{"formula": "AgCoNiAl3", "sg": "P3m1", "case": "(11-20) surface, 8.4 Å film", "xc": "PBE", "E_surf [J/m²]": 1.27}
{"formula": "C16 Zr₂Ni(101) slab", "sg": "I4/mcm, No. 140", "case": "6.1 Å film", "xc": "PBE", "work function φ [eV]": 3.56}
{"formula": "ordered W₀.₅Mo₀.₅S₀.₇₅Se₁.₂₅", "sg": "Pm, No. 6", "case": "neutral sulfur vacancy (V(S)) (site 1 of 3), 24-atom cell", "xc": "PBE+D3(BJ)", "average outward relaxation of the first-neighbor shell around the defect [Å]": -0.048, "displacement d_max of the most displaced host atom [Å]": 0.106}
{"formula": "FeNi₂(110) slab", "sg": "Pmmm, No. 47", "case": "8.1 Å film", "xc": "PBEsol", "average nearest-neighbour interatomic distance [Å]": 2.423, "separation of the film's two opposite outermost atomic planes [Å]": 6.044, "smallest interatomic separation [Å]": 2.407}
{"formula": "WGeSi", "sg": "I4mm, No. 107", "xc": "PBE", "electronic density of states near the Fermi level (within about 0.4 eV) [states/eV per atom]": 0.195}
{"formula": "gamma-CuBr", "xc": "r²SCAN", "a [Å]": 5.656, "mass density [g cm⁻³]": 5.265, "average nearest-neighbour interatomic distance [Å]": 2.449, "smallest interatomic separation [Å]": 2.449, "expt.": "a = 5.69 Å (γ, cubic), density 5.05 g/cm³"}
{"formula": "ordered BiSbSe₁.₅S₁.₅", "sg": "Cm, No. 8", "case": "2D sheet, 1 layer", "xc": "PBE+D4", "remark": "doubtful", "E_vac − E_CBM [eV]": 5.14}
{"formula": "Ni₃In₂Bi₂(001) slab", "sg": "C2/m, No. 12", "case": "15.4 Å film", "xc": "PBEsol", "E_surf [J/m²]": 0.86}
{"formula": "spinel Sn₃N₄", "sg": "Fd-3m, No. 227", "case": "neutral nitrogen vacancy (V(N)), 28-atom cell", "xc": "WC", "remark": "doubtful", "total spin moment per cell [μ_B]": 0.334, "maximum local spin moment [μ_B]": 0.053}
{"formula": "PtNiSi₂(010) slab", "sg": "Pmn2₁, No. 31", "case": "16.2 Å film", "xc": "LDA", "work function φ [eV]": 5.00}
{"formula": "Mg3Hg3Se5S", "sg": "Cm", "xc": "PBE", "ΔE_mix vs. R3m MgHgS₂ and R3m MgHgSe₂ [meV/atom]": 8.359, "direction-averaged hole mass mh (harmonic mean) [m₀]": 0.145}
{"formula": "behierite (BTaO₄)", "case": "(100) face, 9.3 Å film", "xc": "HSE06@PBE", "calculated min. direct gap [eV]": 5.112}
{"formula": "Mg₂ZnSi₃N₆", "sg": "P31m, No. 157", "xc": "PBE", "mean atomic volume [Å3/atom]": 11.0}
{"formula": "Sn₃Si₅GeC₉", "sg": "P31m, No. 157", "xc": "SevenNet-0 (machine-learned potential)", "formation energy [eV per atom]": 0.27}
{"formula": "HfMoS₄", "sg": "P-6m2, No. 187", "xc": "PBE+D3(BJ)", "a [Å]": 3.324, "c [Å]": 12.03}
{"formula": "Mg5CdPb6O12", "sg": "I4mm", "xc": "r2SCAN+rVV10", "direction-averaged hole mass mh (harmonic mean) [m₀]": 1.360}